1. LaRhGe₃ (space group I4mm): DFT-PBEsol D(E) averaged from about 0.2 eV below to about 0.2 eV above E_F 0.330 states/eV per atom